Computed values

| formula | space group | method | computed band gap [eV] |
|---|---|---|---|
| ordered Sn₀.₅Ge₁.₅O₃ | R3, no. 146 | rVV10 | 2.87 |